Computed values

We ran r²SCAN molecular dynamics on the recoil ejection of HfCl from the surface of amorphous HfO2 with 6.7 OH per 100 Å², then with 3.3 OH per 100 Å² replaced by Cl (kick along the outward normal to the group HfCl as a whole with ligands that it shared with its neighbours, which has 5 Hf-O, 1 Hf-Cl and 1 Cl-Hf bonds to the surface and whose Hf lies 3.39 Å below the highest atom, 1.19 nm² cell at 0 K, one trajectory after a recoil of 14.33 eV) (remark: may be off, as the trajectory didn't conserve energy well; a learned potential made the glass) and found that its gain in potential energy (at 178.3 fs) is 8.08 eV, its gain in potential energy (at 232.09 fs) is 9.61 eV, its gain in potential energy (at 352.27 fs) is 9.83 eV, its gain in potential energy (at 460.23 fs) is 9.46 eV and its gain in potential energy (at 549.28 fs) is 9.36 eV.